Calculated properties

Within DFT-r2SCAN, Ag5Au2Sn [Pbam] is found to have a n(Ag 4d) per atom summed over filled states of 9.9, an occupied Ag 4d band center relative to the Fermi level of -4.85 eV, a n(Au 5d) per atom summed over filled states of 9.8, an occupied Au 5d band center relative to the Fermi level of -4.60 eV, a n(Sn 5s) per atom summed over filled states of 1.7 and an occupied Sn 5s band center relative to the Fermi level of -7.55 eV. Cs3Ag3Bi2 [R-3m] was studied in r²SCAN+rVV10, where its E_above_hull equals 15 meV atom⁻¹, its energy of cohesion equals 2.45 eV atom⁻¹, its mass per unit volume equals 6.34 g/cm3 and its formation energy with SOC equals -0.320 eV atom⁻¹. orthorhombic MnPd5Pt6 [Immm] was studied in DFT-r2SCAN, where its mean Bader atomic volume of manganese equals 9.7 Å^3, its mean Bader atomic volume of palladium equals 14.1 Å^3 and its mean Bader atomic volume of platinum equals 16.7 Å^3. Hg3(SeO4)(TeO3)2 [P21] was studied in r²SCAN+rVV10 shifted to the HSE06 gap, where its refractive index at 589 nm nearly normal to the bc plane equals 2.11, its refractive index along the b axis at 589 nm equals 2.22 and its refractive index at 589 nm at 6° to the c axis equals 2.24. Within r²SCAN+rVV10, triclinic C6H9N7O3 [P-1] is found to have a n(N 2p) per atom summed over filled states of 3.3 and a VBM-referenced center of mass of the occupied N 2p partial DOS of -4.59 eV. Within DFT-r2SCAN, tetragonal Ti2FeNiPt2Ga2 [P-4m2] is found to have a max. atomic-sphere spin moment ms of 2.30 μ_B. Within DFT-r2SCAN, tetragonal FeSn3 [I4_1/acd] is found to have a formation energy per atom of 0.2 eV atom⁻¹. monoclinic Tl2SrPaBr8 [P2/m] was studied in r²SCAN+rVV10, where its absolute value of the spin moment μS at the Pa site (SOC included) equals 0.89 μ_B and its net μ_spin (SOC) equals 0.93 μB per formula unit. Within DFT-r2SCAN, tetragonal Ca2NiPt3Sb4 [P-4m2] is found to have a n(Sb 5p) per atom summed over filled states of 3.7 and an occupied Sb 5p band center relative to the Fermi level of -3.95 eV. Within DFT-r2SCAN, orthorhombic Nb2Pd [Fmmm] is found to have an imaginary part of the dielectric constant due to interband transitions at 3 eV of 17 and an imaginary part of the dielectric constant due to interband transitions at 5 eV of 12. Within r²SCAN+rVV10, BiIrBr6 [C2] is found to have a principal EFG component Vzz at the Bi site of 13.5 ×10²¹ V/m², a Bi quadrupolar asymmetry parameter ηQ of 0.15, an abs(CQ) for Bi of 138 MHz and a highest nuclear quadrupole resonance frequency of bismuth of 23.0 MHz. Within DFT-r2SCAN, Sc2Zn2Ga [P4/mbm] is found to have a hyperbolic bandwidth of 0.00 eV and a mean imaginary dielectric constant ε₂ due to interband transitions at wavelengths of 800 to 2500 nm of 28.